DFT results

Compound	System	Theory	Remark	Result
defective monoclinic HfO2 (P21/c) containing non-charge-compensated O vacancies, 4.69% of O sites	fully relaxed Hf32O61 supercell	HSE06 hybrid DFT	not checked against measurements	computed E_gap (counting any defect levels) 1.8 eV
tetragonal (P42/nmc) ZrO2 with Y on 6.25% of the cation sites and Ta on 6.25% of the cation sites	clamped to the polar phase's (001) plane at -2% biaxial strain, in its own lowest orientation, one quasi-random Zr28Y2Ta2O64 cell	HSE06 on r²SCAN+rVV10 geometries	not checked against measurements	computed E_gap (counting any defect levels) 5.5 eV
vdW stack of 4 WSe2 monolayers in AbA/BcB/AbA/BaB registry	bottom-up stacking notation, uppercase anions	r²SCAN+rVV10	not checked against measurements	computed E_gap 1.3 eV
polar orthorhombic (Pca21) ZrO2 with Mg on 3.12% of the cation sites and compensating vacancies on 1.56% of the O sites	clamped to the polar phase's (001) plane at +2% biaxial strain, in its own lowest orientation, one quasi-random Zr31MgO63 cell	HSE06 on r²SCAN+rVV10 geometries	not checked against measurements	computed E_gap (counting any defect levels) 5.2 eV
tetragonal (P42/nmc) HfO2 with Ba on 3.12% of the cation sites and compensating vacancies on 1.56% of the O sites	clamped to the polar phase's (111) plane at -3% biaxial strain, in its own lowest orientation, one quasi-random Hf31BaO63 cell	GGA-PBEsol	not checked against measurements; the tetragonal cell is distorted, and is tetragonal only on average	computed E_gap (counting any defect levels) 4.1 eV
(Zn, Hf)-codoped AlN in the rocksalt structure (25% and 25% of cation sites, respectively)	no applied stress, one SQS realization with cell contents Al24Zn12Hf12N48	r²SCAN+rVV10	the same calculation in HSE06 missed its lab check	computed E_gap (counting any defect levels) 1.9 eV
oxygen-deficient Y-doped rutile TiO2 (2 Ti-site Y and 1 O vacancy in 8 f.u.)	lowest-energy configuration found, (101) film coherently strained to MoO2, space group P1	GGA-PBEsol	not checked against measurements	computed E_gap 2.6 eV
antipolar Pbca phase of ZrO2 with Gd substituted on 6.25% of the cation sites and 1.56% of the O sites vacant for charge compensation	in-plane lattice fixed to the polar phase's (001) plane at -2% biaxial strain, most stable orientation of this phase, one Zr30Gd2O63 special quasirandom structure	r²SCAN+rVV10	not checked against measurements; 4f levels left out	computed E_gap (counting any defect levels) 3.9 eV
Pca2₁ Hf0.5Zr0.5O2 with 12.5% Dy on cation sites, compensated by vacancies on 3.12% of O sites	no applied stress, one SQS realization with cell contents Hf14Zr14Dy4O62	HSE06 hybrid DFT	not checked against measurements; 4f levels left out	computed E_gap (counting any defect levels) 5.3 eV
5-layer stack of BN in Ab Bc Cb Bc Ab stacking	bottom-up stacking notation, uppercase anions	HSE06 on r²SCAN+rVV10 geometries	not checked against measurements	computed E_gap 5.4 eV
ZrO2 + 6.25 at.% Si (cation basis), orthorhombic Pbca, antipolar	in-plane lattice fixed to the polar phase's (001) plane at -3% biaxial strain, most stable orientation of this phase, one Zr30Si2O64 special quasirandom structure	HSE06 on r²SCAN+rVV10 geometries	not checked against measurements	computed E_gap (counting any defect levels) 5.1 eV
periodic (001) heterostructure of rutile-structured TiO2 and HfO2	7 and 1 cation planes in turn, stress-free, space group Pmna	r²SCAN+rVV10	not checked against measurements	computed E_gap 2.4 eV
(Mg, Ti)-codoped AlN in the rocksalt structure (12.5% and 12.5% of cation sites, respectively)	no applied stress, one SQS realization with cell contents Al36Mg6Ti6N48	GGA-PBEsol	the same calculation in HSE06 missed its lab check	computed E_gap (counting any defect levels) 1.1 eV
polar orthorhombic (Pca21) HfO2	stress-free, uniform polarization reversal through the tetragonal structure	HSE06 on r²SCAN+rVV10 geometries	-	computed E_gap (at the transition state) 6.4 eV
polar orthorhombic Pca21 phase of ZrO2 in which lanthanum replaces 6.25% of the cations, filling consecutive cation planes normal to c one at a time, and 1.56% of the oxygen atoms are removed for charge balance	stress-free Zr30La2O63 supercell, lowest-barrier unconstrained polarization reversal pathway found in 32 f.u.	HSE06 on r²SCAN+rVV10 geometries	-	computed E_gap (at the transition state) 5.2 eV
calcium-doped wurtzite ZnO (8.33% of cation sites)	stress-free, single Zn44Ca4O48 special quasirandom structure, collective polarization reversal through the hexagonal-BN-like intermediate	HSE06 on r²SCAN+rVV10 geometries	-	computed E_gap (at the transition state) 2.8 eV